Simulation summary

Within LAK on r²SCAN geometries, an O atom (bonded to 1 In and 3 Zn; 3.92 Å from the defect) at interstitial H (charge +1; as a hydroxyl; nearest metals Zn at 2.3 Å, Ga at 2.5 Å, Ga at 2.6 Å, In at 2.6 Å and In at 2.9 Å) in amorphous In-Ga-Zn oxide (In:Ga:Zn = 2:1:3) (remark: such values missed their lab check; a learned potential made the glass) is found to have a C_Q (e²qQ/h) of ¹⁷O of 0.90 MHz. a slab model of the orthorhombic Pca21 ZrO₂ (111) surface (free-standing, 6 cation layers) (polar axis c, with 1 × (OH⁻ added on the positive face and H⁺ added on the negative face), doped with 2 N for O and 1 O vacancy per 46 Å² cell, dopants in the middle layers) was studied in one-shot HSE06 on r²SCAN+rVV10 orbitals and geometries (remark: not checked against measurements; the doped film is only metastable; sensitive to the arrangement of H; the k-mesh can miss a band edge), where its ionization energy (IE) of the surface toward which the polarization points equals 7.30 eV, its ionization potential of the negatively polarized surface equals 6.68 eV, its electron affinity (EA) on the face with positive polarisation charge equals 2.21 eV, its electron affinity E_vac − E_C on the side with negative bound polarization charge equals 1.59 eV and its calculated bandgap (counting any surface states) equals 5.09 eV. Within RPBE//rev-vdW-DF2, the reaction Al(C2H5)(acac)* → Al(acac)* + C2H5* on Al/Cu-terminated η2-CuAl(001) (axes b < c < a) (acac: acetylacetonate) (remark: this method puts whole depositions too far uphill) is found to have a reaction energy with each species adsorbed separately of 0.63 eV. the cleavage of adsorbed CH₃CH(CH₃)OH to adsorbed CH₃CH(CH₂)OH plus adsorbed H on Mo(110) precovered to 1.1 PhMe per nm² (slab cell with a surface area of 1.75 nm²) was studied in RPBE//rev-vdW-DF2, where its forward barrier E_a,fwd, referenced to the adsorbed reactant equals 1.02 eV. An Au interstitial (Auᵢ) in tetragonal PbTiO₃ (space group P4mm) was studied in r²SCAN with HSE06 band edges (remark: a lower state may be missing), where its E_ZPL (electron capture, initial charge +3) equals 1.59 eV. P replacing Mg (PMg) in ordered Mg₀.₂₅Zn₀.₇₅Se (space group P-43m) (atomically ordered alloy) was studied in DD-RSH-CAM (remark: a charge may not be stable), where its (2+/3+) triple donor level above the valence band equals 0.92 eV, its (2+/3+) triple donor level below the conduction band equals 2.45 eV, its (+/2+) double donor level above the valence band equals 1.05 eV, its (+/2+) double donor level below the conduction band equals 2.32 eV, its (2-/-) double acceptor level above the valence band equals 3.37 eV and its (2-/-) double acceptor level below the conduction band equals 0.00 eV. A Cl atom (bonded to Mo; one of 2 alike) of intact adsorbed MoOCl4 on Ir(111), with a quarter layer of O in fcc hollows (2×2) (coverage 0.98 per nm²) was studied in PBEsol ΔSCF on r²SCAN+rVV10 geometries (remark: not checked against measurements; at best metastable, as a reacted form is lower), where its ΔBE(Cl 2p3/2) vs. Cl bonded to Mo in MoOCl₄(g) (adsorbate-free surface work function Φ added) equals -2.61 eV. Within DFT (r2SCAN), Co on Si's site in 3C-SiC (space group F-43m) (net spin 1 μB at charge 0 and 2 μB at charge -1, in a metastable form at charge -1) (remark: the carrier changes its orbital on the way; such barriers missed their lab check, and real ones can be far lower) is found to have a ΔE_b for e⁻ capture (Marcus), initial charge state 0 of 0.00 eV and a non-radiative hole-capture barrier by Marcus theory, starting from charge state -1 of 0.84 eV.